First-principles data

Task: estimate the HSE06 hybrid DFT result for Al6TeO12 [R-3, No. 148] (remark: without LO-TO splitting).
Answer: highest zone-center phonon frequency 829 cm-1

Task: estimate the PET-OMat-S (machine-learned potential) result for Hf4Nb3 [I4/mmm].
Answer: formation energy 0.1 eV/atom